Computed values

rhombohedral Al₁₀ZnO₁₆ in R3m
functional: r2SCAN+rVV10
E_form: -3.23 eV/atom

Rh4Zn3Ge in P4/mmm
functional: r2SCAN
E_form: -0.55 eV/atom